Calculated properties

3C-SiC [F-43m], interstitial P, charge +5, no free-carrier scattering, 1e20 defects/cm³, 300 K, relaxation-time approximation by HSE06 (partly with r²SCAN force constants) + T-matrix and Boltzmann transport (remark: the same calculation in r2SCAN missed its lab check on dopants that give free carriers; the defect's scattering is probably a little low; may not be converged in the phonon mesh) → frequency below which phonons carry 50% of the heat 3.0 THz, mean free path below which phonons carry 50% of the heat 1200 nm
diamond cubic Si [Fd-3m], Te on Si's site next to a vacancy of Si, net spin 2 μB at charge 0 and 1 μB at charge -1 by DFT-HSE06 (remark: the spin is unsure; from an extrapolated curve; such barriers missed their lab check, and real ones can be far lower) → classical activation energy for electron capture at charge 0, from the CC diagram 0.00 eV, classical h⁺ capture barrier (CCD curve crossing, q_initial = -1) 1.12 eV
the gas-phase oxidative addition Rh(CH2CHCH2)(CO)2 + H2O → RhH(CH2CHCH2)(OH)(CO)2 by transition-state theory with Eckart tunneling on ωB97M-V//ωB97X-D3(BJ) (remark: this method missed its lab check on rates; may be far slower at low pressure) → log10(k∞/k_coll) at 100 °C -29.1, log10(k∞/k_coll) at 200 °C -23.9, log10(k∞/k_coll) at 300 °C -20.5, log10(k∞/k_coll) at 400 °C -18.0
gas-phase dissociation Ge(allyl)2⁺ → Ge(allyl) + allyl⁺ by ωB97M-V//ωB97X-D3(BJ) (remark: not checked against measurements) → energy of dissociation at 0 K 2.57 eV
F⁻ + CrO dissociation channel of isolated CrOF⁻ by ωB97M-V//ωB97X-D3(BJ) (remark: not checked against measurements) → energy of dissociation at 0 K 3.85 eV
amorphous indium gallium oxide with an atomic In:Ga ratio of 1:1, O atom (bonded to 1 In and 2 Ga; 3.72 Å from the defect) at an O vacancy holding two H (charge 0; as two H on metals; the missing O was bonded to 2 In and 1 Ga; nearest metals Ga at 1.9 Å, In at 2.1 Å, In at 2.2 Å, Ga at 3.6 Å and In at 3.7 Å) by LAK on r²SCAN geometries (remark: such values missed their lab check; a learned potential made the glass) → C_Q (e²qQ/h) of ¹⁷O 6.64 MHz
a-InGaZnO (In:Ga:Zn = 5:1:3), O atom (bonded to 1 Ga and 2 Zn; 3.22 Å from the defect) at an O vacancy (charge +2; the missing O was bonded to 1 Ga and 2 Zn; nearest metals Zn at 2.4 Å, Zn at 2.5 Å, Ga at 2.7 Å, In at 2.9 Å and Ga at 3.4 Å) by LAK on r²SCAN geometries (remark: such values missed their lab check; a learned potential made the glass) → C_Q (e²qQ/h) of ¹⁷O 5.20 MHz
the gas-phase dissociation HfF2(OH) → HfF2 + OH by PBE0-D3(BJ)//ωB97X-D3(BJ) (remark: not checked against measurements; the spin-orbit correction may lower a closed shell slightly too much) → BDE(0 K) 5.60 eV
a-InGaZnO (In:Ga:Zn = 10:1:1), O atom (bonded to 3 In; to 4 In without the defect; 3.20 Å from the defect) at an O vacancy (charge +2; the missing O was bonded to 2 In and 1 Ga; nearest metals In at 2.0 Å, In at 2.2 Å, Ga at 2.3 Å, In at 3.6 Å and Zn at 3.8 Å) by DFT-r2SCAN (remark: not checked against measurements; a learned potential made the glass; includes a lasting rearrangement of the glass; without the cell's charged background, about 0.2 eV higher per unit of positive charge; with the core hole its sign may differ) → initial-state ΔBE(O 1s) vs. the O mean in the defect-free film 0.16 eV, ΔEB(O 1s, initial state) with respect to the same site in the defect-free cell 0.31 eV
pristine Mo(110), reaction GaCl3 → GaCl2* + Cl* at a full inhibitor layer of (dimethylamino)trimethylsilane (bound by SiMe3(NMe2) → SiC5H14N* + ½ H2; 2.0 per nm²), less one molecule per cell,, slab cell with a surface area of 1.54 nm² by r²SCAN+rVV10 (remark: not checked against measurements; other bonds change too) → ΔE, separated reactants → adsorbed products -5.30 eV
clean (10-10)-oriented AlN surface, surface Al atom (bonded to 3 N, and to Br of the adsorbate; 0.1 Å below the adsorbate-free surface's top heavy atom) beside intact adsorbed HBr, adsorption density 1.08 nm⁻² by PBEsol ΔSCF on r²SCAN+rVV10 geometries (remark: its lab check passed, but had no case like this; at best metastable, as a reacted form is lower) → Al 2p3/2 CLS relative to the substrate component 0.63 eV
Ag [No. 225], r2SCAN-optimized geometry by LAK → mean Fermi velocity vF 15.3 ×10⁵ m/s